DFT results

AuSr2P [R3m, #160] by r²SCAN -> incompressibility 33 GPa
In4AuRh [P4/mmm, #123], (101) surface plane, 3.7 Å film by HSE06 -> density of states within about 0.2 eV of the Fermi energy 0.525 states/eV per atom
AlHf3N [Cmcm, #63], Ta incorporated on the Hf sublattice (15-fold site), 1 in 18 by r²SCAN+SOC -> density of states within about 0.4 eV of the Fermi energy 0.444 states/eV per atom
GaPOS3 [P1], neutral O vacancy, 36-atom cell, from the pure elements by r²SCAN+rVV10 (remark: doubtful: it includes the strain energy of another functional's geometry) -> defect formation enthalpy ΔHf 3.93 eV
RbRuF6 (rubidium hexafluororuthenate(V)), (11-20) surface slab, about 8 Å thick, with Cl for the outermost F by HISS -> largest on-site spin moment 1.944 μ_B
TiZrHfTe6 [Cm, #8], nanosheet, 1 layer by HSE06+D3(BJ) -> work function φ 4.83 eV
PbSrSe2 [P4/mmm, #123] by HSE06 -> computed band gap Eg 1.30 eV
BiSrLi [Pnma, #62], (100) surface plane, 12.1 Å film by HSE06 -> mean nearest-neighbor separation 2.986 Å, separation of the film's two opposite outermost atomic planes 14.24 Å, separation of the closest pair of atoms 2.733 Å
CuAlTe2 (copper aluminium ditelluride) [I-42d, #122], Ge incorporated on the Te sublattice, 25% Ge by WC -> computed widest band gap in the vicinity of the Fermi level 0.526 eV, computed electronic gap between occupied and empty levels 0.526 eV [measured: undoped CuAlTe2 (I-42d): band gap = 2.06 eV]
Hg2CdTe3 [Cc, #9] by HSE06 -> computed direct gap Eg,dir 0.437 eV
In5P3As2 [C2] by r²SCAN -> unit-cell parameter a 13.38 Å, b lattice parameter 5.986 Å, unit cell dimension c 9.462 Å, ρ_calc 5.060 g/cm^3, mean nearest-neighbor separation 2.576 Å, β (conventional cell) 135.0 °
Pd6Ba2SiP [R-3m, #166], neutral interstitial C atom, 30-atom cell by r²SCAN -> maximum host-atom displacement 0.428 Å
PdZrSb [Pnma, #62], (001) surface plane, 15.8 Å film by PBEsol -> density of states within about 0.2 eV of the Fermi energy 0.572 states/eV per atom
TaFeGe [P63mc] by r²SCAN+rVV10 -> density of states within about 0.4 eV of the Fermi energy 0.427 states/eV per atom, spin polarization near EF -35.29 %, largest on-site spin moment 1.846 μ_B
LaPdCuSn2 [P4/nmm], (100) surface, 9.0 Å film by PBEsol -> density of states within about 0.2 eV of the Fermi energy 0.630 states/eV per atom
PdSr3Ba2 [Immm, #71], (100) surface plane, 6.6 Å film by r²SCAN -> work function φ 2.46 eV